{"formula": "cadmium silicon diphosphide (CdSiP2)", "sg": "I-42d", "case": "under biaxial strain of +1.5% in the (001) plane, other dimensions fixed", "xc": "DFT-LDA", "calculated energy gap [eV]": 1.24, "observed": "unstrained CdSiP2 (chalcopyrite, I-42d): band gap 2.1 eV (77 K, pseudodirect)"}
{"formula": "Hg2Cs2Br2I3Cl", "sg": "Pm", "case": "uniaxial strain ε = -0.8% along [001]", "xc": "evGW0@r2SCAN", "calculated energy gap [eV]": 4.21}